Task: estimate the HSE result for LiNbIrAl in P-42m (remark: doubtful: it includes the strain energy of another functional's geometry).
Answer: formation energy per atom -0.68 eV per atom

Task: estimate the DFT-LDA result for ZrPt2Ni in I4/mmm.
Answer: cell volume per atom 14.7 Å3/atom